Calculated properties

compound; space group; system; functional; remark; formation energy [eV]
AlCu; R3̄m; neutral Al-on-Cu antisite defect (Al(Cu)), 32-atom simulation cell, Cu-rich chemical potentials; PBE; -; 0.5
Na2ZnTaO4; P-6m2; neutral Na-on-Zn antisite, 32-atom cell, from the pure elements; PBEsol; doubtful: it includes the strain energy of another functional's geometry; -1.5